According to r²SCAN+rVV10, glassy zirconium hafnium lanthanum titanium oxide (Zr0.28Hf0.27La0.23Ti0.22O1.885) (remark: a learned potential made the glass) has a material density of 6.49 g/cc. At the r²SCAN+rVV10 level, glassy B-N (41 at.% N, balance B, density 3.486 g/cm³) (remark: a learned potential made the glass; the glass is under strong stress) shows a vibrational specific heat (harmonic, T = 500 K) of 1.28 kJ/(kg K) and a vibrational specific heat (harmonic, T = 600 K) of 1.46 kJ/(kg K).